{"compound": "cadmium germanide Cd₂Ge", "space_group": "Fm3̄m, no. 225", "method": "HSE", "calculated band gap [eV]": 0.00}
{"compound": "AgBS₂", "space_group": "C2/m, no. 12", "method": "PET-MAD-S 1.6 (machine-learned potential)", "bulk modulus [GPa]": 51}
{"compound": "gallium germanide GaGe", "space_group": "Cm, no. 8", "method": "PET-MAD-S 1.6 (machine-learned potential)", "volume [Å³/atom]": 20.9}
{"compound": "half-Heusler HfPtGe", "system": "external pressure of 15 GPa", "method": "LDA (VWN)", "calculated band gap [eV]": 1.29}